Q: What does r2SCAN molecular dynamics give for the recoil ejection of SiCl3 from the surface of Si0.5Ge0.5(100)-(2×1), with one H on each dimer atom, then modified (added HCl: 3.3 per nm²) (kick along the outward normal to the group SiCl3 as a whole, which has 1 Si-Ge bond to the surface and whose Si lies 1.19 Å below the highest atom, 1.22 nm² cell at 0 K, one trajectory after a recoil of 4.139 eV)?
A: The F_restoring on SiCl3 at t = 22.79 fs is 1.86 eV/Å, the F_restoring on SiCl3 at t = 46.99 fs is 1.90 eV/Å, the F_restoring on SiCl3 at t = 75.59 fs is 1.78 eV/Å, the F_restoring on SiCl3 at t = 112.99 fs is 1.44 eV/Å and the F_restoring on SiCl3 at t = 170.19 fs is 0.41 eV/Å.